1. CrMn2Ni [Fm-3m], (110) surface, 8.0 Å film: r²SCAN density of states within about 0.2 eV of the Fermi energy 0.766 states/eV per atom, DOS spin polarization near EF 10.74 %, maximum local spin moment 4.111 Bohr magnetons
2. RuCeSi3(100) surface [I4mm, no. 107], 8.3 Å thick film: HSE06 density of states within about 0.2 eV of the Fermi energy 0.515 states/eV per atom
3. ordered Ba0.5Sr0.5(10-10) surface [P-3m1, no. 164], 7.4 Å thick film: LDA (remark: doubtful) density of states within about 0.2 eV of the Fermi energy 2.046 states/eV per atom
4. rutile VO2 [P42/mnm], (100) surface, 6.8 Å film: r²SCAN density of states within about 0.2 eV of the Fermi energy 0.364 states/eV per atom, DOS spin polarization near EF 100 %, maximum local spin moment 1.575 Bohr magnetons
5. Co4Fe(110) surface [I4/m, no. 87], 8.8 Å thick film: HSE06 density of states within about 0.2 eV of the Fermi energy 0.277 states/eV per atom, DOS spin polarization near EF -11.06 %, maximum local spin moment 3.180 Bohr magnetons
6. Ni2PtCo(110) surface [P4mm, no. 99], 3.7 Å thick film: HSEsol density of states within about 0.2 eV of the Fermi energy 0.260 states/eV per atom, DOS spin polarization near EF -15.65 %, maximum local spin moment 2.328 Bohr magnetons
7. LaNiAu2 [Cmcm]: rev-vdW-DF2 density of states within about 0.2 eV of the Fermi energy 0.531 states/eV per atom
8. La2H5(110) surface [I41/amd, no. 141], 9.7 Å thick film: HSE06 density of states within about 0.2 eV of the Fermi energy 0.173 states/eV per atom
9. Co3Ti(100) surface [I4/mmm, no. 139], 3.6 Å thick film: r²SCAN (remark: doubtful) density of states within about 0.2 eV of the Fermi energy 1.031 states/eV per atom, DOS spin polarization near EF -17.57 %, maximum local spin moment 1.669 Bohr magnetons
10. MoNb2Se6 [C2/m, no. 12], freestanding sheet, layer count 2: LDA density of states within about 0.2 eV of the Fermi energy 0.302 states/eV per atom
11. Y2Ge3 [Immm, no. 71]: LDA density of states within about 0.2 eV of the Fermi energy 0.376 states/eV per atom
12. CuMo(110) surface [P4/mmm, no. 123], 3.6 Å thick film: optB86b-vdW density of states within about 0.2 eV of the Fermi energy 0.645 states/eV per atom
13. Cu2V, (101)-cut slab, approx. thickness: 10 Å, orientation: {331} (parent cubic basis), substitution: Ag for outermost Cu: PBEsol density of states within about 0.2 eV of the Fermi energy 0.922 states/eV per atom, DOS spin polarization near EF 0.14 %, maximum local spin moment 0.394 Bohr magnetons
14. Al2CuPd6 [Fmmm, no. 69]: HSE12s density of states within about 0.2 eV of the Fermi energy 0.241 states/eV per atom
15. Zr4NO(110) surface [I41md, no. 109], 8.0 Å thick film: PBEsol density of states within about 0.2 eV of the Fermi energy 1.199 states/eV per atom
16. Pt8Ge [I4/mmm], (100) surface, 12.4 Å film: r2SCAN+SOC density of states within about 0.2 eV of the Fermi energy 0.995 states/eV per atom